| formula | functional | remark | activation energy E$_a$ (reference: reactants adsorbed separately) [eV] |
|---|---|---|---|
| Langmuir–Hinshelwood step cyclo[CCCCHCH(O)CH](a) + O(a) → cyclo[CCCCCH(O)CH](a) + OH(a) over Mo(110) | RPBE//rev-vdW-DF2 | - | 1.78 |
| the reaction NH* + O* → OH* + N* on Ru(10-15) | optB88-vdW//rev-vdW-DF2 | the same calculation in rev-vdW-DF2 missed its lab check | 0.74 |
| conversion of adsorbed CH2C(O)CHCCHCH and adsorbed oxygen into adsorbed CH2C(O)CHCCHC and adsorbed OH on Rh(111) | RPBE//rev-vdW-DF2 | - | 1.60 |